## clean molybdenum (110) surface, reaction SiH2(NEt2)2 → C8H21N2Si* + H* (by C-H scission; SiH2(NEt2)2 = bis(diethylamino)silane) at a full inhibitor layer of aniline (bound by aniline → C6H6N* + ½ H2; 2.6 per nm²), supercell area 1.54 nm², p_gas = 10 Pa
transition-state theory on rev-vdW-DF2//r2SCAN+rVV10 results
remark: not checked against measurements; with estimated vibrations
log10 of the rate constant of the reaction from the adsorbed state in s⁻¹ (250 °C): -12.6

## amorphous gallium zinc oxide with an atomic Ga:Zn ratio of 5:1, Zn atom (bonded to 5 O; 3.57 Å from the defect) at interstitial H (charge -1; as H on metal; nearest metals Ga at 1.6 Å, Ga at 2.5 Å, Ga at 2.8 Å, Ga at 3.0 Å and Ga at 3.3 Å)
r²SCAN results
remark: such values missed their lab check; a learned potential made the glass; usually not the lowest form at this charge
quadrupole coupling C_Q of ⁶⁷Zn: -8.7 MHz
field-gradient asymmetry η: 0.84

## rutile TiO2 with 1 Al for Ti and 1 Ta for Ti in 8 formula units, lowest arrangement found, (101) film clamped to the lattice of SnO2, space group P1
GGA-PBEsol results
remark: not checked against measurements; for one orientation of the dopants
strain energy relative to the stress-free cell: 121.6 meV per formula unit
mean in-plane stress (positive if tensile): 11.0 GPa
strain imposed on the film's plane through the basal lattice constant (positive if tensile): 3.85 %
strain imposed on the film's plane through lattice constant c (positive if tensile): 8.90 %

## aqueous [MoO3(C9H6NO)(OH)]²⁻, distorted octahedral, singlet, ligand bound by 1 phenolic O and 1 ring N; ligand, in any protonation state: 8-hydroxyquinolinate
B3LYP-D4/C-PCM with no outer waters results
bond length from Mo to the ligand's phenolic O: 2.208 Å
bond length from Mo to the ligand's ring N: 2.409 Å
shortest bond length from Mo to oxo: 1.754 Å
longest bond length from Mo to oxo: 1.769 Å
bond length from Mo to hydroxide: 2.107 Å

## amorphous HfO2 film surface with an areal OH density of 6.7/nm², reaction Hf(NMe2)4 → HfC8H24N4(H)* (in which the surface's O-H bond parts, with what it took from the surface in brackets; Hf(NMe2)4 = tetrakis(dimethylamido)hafnium) at a full inhibitor layer of trimethoxy(propyl)silane (bound by Si(nPr)(OMe)3 + H* → SiC5H13O2* + CH4O; 2.5 per nm²), 1.19 nm² surface unit cell
ωB97M-V//r2SCAN+rVV10 results
remark: not checked against measurements; an unconfirmed saddle; one patch of a glass that a learned potential made
transition-state energy (relative to the separated reactants): 0.12 eV
activation barrier (from the adsorbed state): 0.90 eV
shift of the transition-state energy by the inhibitor (inhibited less uninhibited surface, each at its best site): 2.76 eV

## amorphous indium gallium zinc oxide with an atomic ratio of In:Ga:Zn = 1:4:1, O atom (neighbours Ga at 1.81 Å (which has 3 O), Zn at 2.00 Å (5 O), Ga at 2.06 Å (5 O); 3.2 Å from the defect) at an O vacancy holding one H (charge 0; as H on metal; the missing O was bonded to 3 Ga; nearest metals Ga at 1.8 Å, Ga at 2.0 Å, Ga at 2.3 Å, In at 2.9 Å and Zn at 3.1 Å)
r²SCAN results
remark: a learned potential made the glass; the structure isn't a minimum in HSE06; this form is never the stable one in HSE06
net s spin on the atom (in its PAW sphere): 0.006 electrons
net p spin on the atom (in its PAW sphere): 0.094 electrons

## a-Ta3N5, reaction Ta-N + HF → Ta-F + H-N of one molecule with one Ta-N bond, for one 2.11 Å Ta–N bond chosen for its low-energy transition state, attacked Ta coordinated by 7 N, leaving N by 3 Ta, Ta–N–Ta angles 91° and 138° to that bond
PBE0-D3(BJ) on r2SCAN+rVV10 geometries results
remark: a learned potential made the glass
computed gap of the cell at Γ (before the molecule comes): 2.97 eV

## the aqueous half-reaction [RuO2(OH)(H2O)2]⁺ + H2O + 2 H⁺ + 2 e⁻ ⇌ [Ru(OH)3(H2O)3]⁺
ωB97M-V/SMD//B3LYP-D4 with no outer waters results
remark: this method missed its lab check; the method's mean absolute error on like measurements is 0.49 V; a closed shell was kept, though an open one is lower
standard reduction potential vs SHE: 1.45 V

## electron ionization of gaseous Zn(SiH3)2 with neutral loss of Zn(SiH3) to leave SiH3⁺ and 2 free electrons
B2GP-PLYP-D3(BJ)//ωB97X-D3(BJ) results
remark: not checked against measurements
thermochemical threshold energy at 0 K: 10.80 eV

## adsorbate-free Ru(0001), surface Ru atom (bonded to 9 Ru, and to Cl of the adsorbate; level with the adsorbate-free surface's top heavy atom; one of 7 alike) beside the adsorbed product of the step TiCl4 → TiCl3* + Cl*, coverage 0.99 × 10¹⁴ cm⁻²
r2SCAN on r2SCAN+rVV10 geometries results
remark: the product may have lower forms
Bader charge of Ru (ground state): 0.04 e
Bader charge of Ru (with the core hole, counting its charge): -0.23 e
range of the initial-state Ru 3d5/2 shifts over the like atoms (highest less lowest): 0.10 eV

## Mo-terminated A15 Mo3Si(001) / 7 Cl atoms per nm² / Mo2Si-terminated A15 Mo3Si(001) junction, from bottom to top, no twist between close-packed directions
PBEsol + Landauer transport results
remark: the same calculation in r2SCAN missed its lab check on sharp joins of pure metals; an idealized interface; may not be converged; a lower structure may exist
specific resistance: 2.23 fΩ m²
mean electron reflection probability: 63.9 %
Landauer conductance per area: 0.2871 ×10¹⁵ S/m²

## Co(PF3)3* fragmentation step giving Co(PF3)2* + PF3* on a CoAl(110) slab with an Al/Co mixed termination
r2SCAN+rVV10//rev-vdW-DF2 results
remark: this method puts whole depositions too far uphill; the slab's lower magnetic state isn't used
reaction energy (each species adsorbed separately): -0.52 eV